Computed values

Within r2SCAN+rVV10, HNMe2 adsorbed on bare α-quartz SiO2(0001), closed by siloxane bridges (coverage 0.70 per nm², intact) is found to have a smallest interatomic distance between non-bonded adsorbate H and surface O atoms of 2.42 Å.
octamethylcyclotetrasiloxane adsorbed on hydroxylated α-Al2O3(0001), with 15.3 bridging OH per nm² (molecularly adsorbed at 0.73 per nm²) was studied in r2SCAN+rVV10, where its smallest interatomic distance between non-bonded adsorbate H and surface O atoms equals 2.20 Å and its largest Δr(Si–C) upon adsorption equals 0.011 Å.